crystal, space group, case, theory, remark, result
rhombohedral AgBiS2 (silver bismuth sulfide), R-3m, +1.2% uniaxial strain along [11-20], CHGNet 0.3.0+D3(BJ) (machine-learned potential), -, energy relative to the unstrained structure 0.164 meV/atom; stress along the uniaxial loading direction (positive for tension) 0.208 GPa
RuCo2Ni2Si10, R-3m, -1% biaxial strain in the (0001) plane, SevenNet-l3i5 (machine-learned potential), -, energy relative to the unstrained structure 1.242 meV/atom; mean in-plane normal stress in the tension-positive convention -1.450 GPa
orthorhombic CoPW, Pnma, +1.5% shear strain between [100] and [010], PBE, -, energy relative to the unstrained structure 1.249 meV/atom; stress in shear 2.171 GPa
orthorhombic Al8CuIr2Pt, C222, +2.4% uniaxial strain along [001], MACE-MPA-0 (machine-learned potential), -, energy relative to the unstrained structure 5.100 meV/atom; stress along the uniaxial loading direction (positive for tension) 4.324 GPa
CSeW, -, "2D slab, +1.5% biaxial strain in its plane", PET-OMAD-S (machine-learned potential), -, energy relative to the unstrained structure 2.130 meV/atom; mean in-plane stress (σxx + σyy)/2 (negative in compression) 1.065 N/m
orthorhombic Au2BaCaSi2, Pmm2, -4.5% uniaxial strain along [001], PET-OMAD-S (machine-learned potential), -, energy relative to the unstrained structure 13.98 meV/atom; stress along the uniaxial loading direction (positive for tension) -4.226 GPa
monoclinic AlN6Sc5, P2/m, "-3% uniaxial strain along [001], other dimensions held", PBEsol, -, energy relative to the unstrained structure 14.15 meV/atom; stress along the uniaxial loading direction (positive for tension) -13.99 GPa
tetragonal C2MoZr, P4/mmm, +1.5% biaxial strain in the (001) plane, r2SCAN, doubtful, energy relative to the unstrained structure 9.974 meV/atom
rhombohedral Al2N5Sc3, R-3m, "-4.5% biaxial strain in the (0001) plane, other dimensions held", PBE, -, energy relative to the unstrained structure 80.27 meV/atom; mean in-plane normal stress in the tension-positive convention -30.28 GPa
orthorhombic GeSeSnTe, Pmm2, +1.5% biaxial strain in the (001) plane, PBEsol, -, energy relative to the unstrained structure 3.669 meV/atom; mean in-plane normal stress in the tension-positive convention 1.476 GPa
trigonal Ge2PbSi, P3m1, -0.75% biaxial strain in the (0001) plane, PET-MAD-S 1.6 (machine-learned potential), -, energy relative to the unstrained structure 1.075 meV/atom; mean in-plane normal stress in the tension-positive convention -0.871 GPa
orthorhombic GeSiTaTi, Pmmm, -1.5% biaxial strain in the (001) plane, PBEsol, -, energy relative to the unstrained structure 4.786 meV/atom; mean in-plane normal stress in the tension-positive convention -3.016 GPa
trigonal Ga2SeTe, P-3m1, -1.5% uniaxial strain along [1-100], MACE-MPA-0+D3(BJ) (machine-learned potential), -, energy relative to the unstrained structure 1.193 meV/atom; stress along the uniaxial loading direction (positive for tension) -0.944 GPa
MgZnSi2N4, P21, "-4.5% uniaxial strain along [001], other dimensions held", PBE, -, energy relative to the unstrained structure 23.26 meV/atom; stress along the uniaxial loading direction (positive for tension) -15.79 GPa
tetragonal BiCuOSe, P4/nmm, "-3% biaxial strain in the (110) plane, other dimensions held", vdW-DF, -, energy relative to the unstrained structure 19.24 meV/atom; mean in-plane normal stress in the tension-positive convention -5.738 GPa
monoclinic AlGa2In3P6, Cm, "+2.25% biaxial strain in the (001) plane, other dimensions held", LDA, doubtful, energy relative to the unstrained structure 11.75 meV/atom
tetragonal Hg4Te5Zn, I-4m2, +0.75% biaxial strain in the (110) plane, Stillinger-Weber (force field), -, energy relative to the unstrained structure 0.566 meV/atom; mean in-plane normal stress in the tension-positive convention 0.372 GPa
rhombohedral NiPt, R-3m, +1.5% shear strain between [0001] and [11-20], MEAM (force field), -, energy relative to the unstrained structure 0.675 meV/atom; stress in shear 1.092 GPa
cubic CoFe7, Im-3m, "+2% biaxial strain in the (001) plane, other dimensions held", EAM (force field), -, energy relative to the unstrained structure 10.62 meV/atom; mean in-plane normal stress in the tension-positive convention 7.027 GPa
NiSi2, Fm-3m, -1.5% uniaxial strain along [001], GFN1-xTB (tight binding), -, energy relative to the unstrained structure 0.302 meV/atom; stress along the uniaxial loading direction (positive for tension) -0.335 GPa
hexagonal GaInS2, P-6m2, "+2% biaxial strain in the (0001) plane, other dimensions held", PET-OMAD-S+D3(BJ) (machine-learned potential), -, energy relative to the unstrained structure 6.462 meV/atom; mean in-plane normal stress in the tension-positive convention 2.236 GPa
Hf2TiNbN4, R3m, "+2% biaxial strain in the (0001) plane, other dimensions held", PET-OMAD-S (machine-learned potential), -, energy relative to the unstrained structure 13.86 meV/atom; mean in-plane normal stress in the tension-positive convention 10.03 GPa
S4SnZr, -, "2D slab, +0.5% biaxial strain in its plane", PET-OMat-S (machine-learned potential), -, energy relative to the unstrained structure 0.483 meV/atom; mean in-plane stress (σxx + σyy)/2 (negative in compression) 0.386 N/m
GaB2N3, Imm2, "+1.6% biaxial strain in the (001) plane, other dimensions held", PET-OMAD-S (machine-learned potential), -, energy relative to the unstrained structure 7.867 meV/atom; mean in-plane normal stress in the tension-positive convention 10.31 GPa
monoclinic FeNi, C2/m, "+1.5% biaxial strain in the (001) plane, other dimensions held", SevenNet-l3i5 (machine-learned potential), -, energy relative to the unstrained structure 6.423 meV/atom; mean in-plane normal stress in the tension-positive convention 5.991 GPa
rhombohedral AlAsBN, R3m, -0.75% biaxial strain in the (10-10) plane, PBEsol, -, energy relative to the unstrained structure 1.673 meV/atom; mean in-plane normal stress in the tension-positive convention -2.815 GPa
tetragonal Al2Ga3InP6, P-4m2, -2% biaxial strain in the (110) plane, PBEsol, -, energy relative to the unstrained structure 7.020 meV/atom; mean in-plane normal stress in the tension-positive convention -2.676 GPa
1T-hafnium diselenide, P-3m1, "-4.5% biaxial strain in the (0001) plane, other dimensions held", PBE+D3(BJ), -, energy relative to the unstrained structure 47.86 meV/atom; mean in-plane normal stress in the tension-positive convention -7.211 GPa
tetragonal Ge2SrZn2, I4/mmm, -1% uniaxial strain along [100], SevenNet-l3i5 (machine-learned potential), -, energy relative to the unstrained structure 0.317 meV/atom; stress along the uniaxial loading direction (positive for tension) -0.484 GPa
VN, P63/mmc, +0.5% biaxial strain in the (0001) plane, GFN1-xTB (tight binding), -, energy relative to the unstrained structure 1.142 meV/atom; mean in-plane normal stress in the tension-positive convention 1.683 GPa
α-tellurium dioxide, -, "+3% biaxial strain in the (100) plane, other dimensions held", PBEsol, -, energy relative to the unstrained structure 6.841 meV/atom; mean in-plane normal stress in the tension-positive convention 2.556 GPa
stannite CZTSe, -, +2.4% biaxial strain in the (001) plane, PBE, -, energy relative to the unstrained structure 5.262 meV/atom; mean in-plane normal stress in the tension-positive convention 1.457 GPa